Simulation summary

Within HISS, TcCs2Br6(110) [Fm-3m, no. 225] (14.8 Å thick film) is found to have a calculated bandgap energy of 0.00 eV. Within r2SCAN+D3(BJ)-ATM, FrSeO2F(010) [P2_1/m, no. 11] (16.5 Å thick film) is found to have an ionization potential (IP) of 6.77 eV. GaIn2Mg5(100) [I4/mmm, no. 139] (11.1 Å thick film) was studied in DFT (r2SCAN) (remark: doubtful), where its electronic density of states near the Fermi level (within about 0.2 eV) equals 0.436 states/eV per atom. Co2Pt4CuAl [Cm] was studied in DFT (r2SCAN), where its net magnetization equals 0.51 μB per atom. Within optB88-vdW, a neutral Ti vacancy (site 3 of 3) in Ti6HfSiC4 [P-6m2, no. 187] (48-atom cell, chemical potentials of the pure elements) (remark: doubtful: it includes the strain energy of another functional's geometry) is found to have an E_form of 7.24 eV. A neutral S vacancy in ordered LaTe0.75S0.25 [R-3m, no. 166] (32-atom cell, chemical potentials of the pure elements) was studied in DFT (PBEsol), where its E_form equals 5.05 eV. A neutral Pd-on-Ga antisite (4-fold site) in Ga4Pd2PtBa [R-3m, no. 166] (32-atom supercell) was studied in DFT (PBEsol), where its electronic density of states near the Fermi level (within about 0.4 eV) equals 0.386 states/eV per atom. Within DFT (PBEsol), Nb2TaGe2 [P4/mbm, no. 127] is found to have a calculated bandgap energy of 0.00 eV. A Te dopant on an I site in BiRaO2I [Cmcm, no. 63] (substituted fraction x = 1/8) was studied in r2SCAN+D4, where its substitutional energy equals 2.52 eV. WTaSi [P-62m, no. 189] was studied in r2SCAN-L, where its electronic density of states near the Fermi level (within about 0.4 eV) equals 0.368 states/eV per atom. A neutral S vacancy (site 8 of 10) in W4MoS10 [R3m] (45-atom cell) was studied in r2SCAN0, where its calculated largest eigenvalue gap in the neighborhood of the Fermi level equals 1.701 eV and its calculated highest occupied to lowest unoccupied eigenvalue gap equals 1.701 eV. Al7Ni4CoPt2 [Pm, no. 6] was studied in SevenNet-l3i5 (machine-learned potential) (remark: doubtful: it relaxed to a cell whose proportions differ from the given one's by over 8%), where its V/N equals 12.8 Å3/atom.